According to r2SCAN with a full core hole, an O atom (neighbours Ga at 1.85 Å (which has 4 O), Ga at 1.87 Å (4 O), In at 2.13 Å (5 O)) in amorphous InGaZnO_x (In/Ga/Zn molar ratio 1/3/2) (quenched structure 7, no defects, broadening of 1 eV, energy axis shifted so the ZnO peak matches experiment) (remark: such values missed their lab check; a learned potential made the glass) has an oxygen K-edge XAS onset (0.25 Mb cross-section threshold) of 532.56 eV, a center of mass of the O K-edge XAS spectrum between 528 and 548 eV of 538.77 eV, a 1st peak energy in O K-XANES (of 5 peaks) of 534.1 eV, a hν at the 2nd of 5 O K-edge absorption maxima of 535.8 eV, an O K-edge absorption peak energy (3rd of 5 peaks) of 537.8 eV and an O K-edge XANES peak energy (peak 4 of 5) of 540.5 eV.
According to r2SCAN with half a core hole, an O atom (neighbours In at 2.16 Å (which has 6 O), In at 2.16 Å (5 O), In at 2.18 Å (5 O), In at 2.24 Å (6 O)) in amorphous InGaZnO_x (In/Ga/Zn molar ratio 3/2/1) (quenched structure 7, no defects, broadening of 1 eV, energy axis shifted so the ZnO peak matches experiment) (remark: such values missed their lab check; a learned potential made the glass) has an oxygen K-edge XAS onset (0.25 Mb cross-section threshold) of 531.79 eV, a center of mass of the O K-edge XAS spectrum between 528 and 548 eV of 538.12 eV, a 1st peak energy in O K-XANES (of 3 peaks) of 533.5 eV, a hν at the 2nd of 3 O K-edge absorption maxima of 537.3 eV and an O K-edge absorption peak energy (3rd of 3 peaks) of 538.6 eV.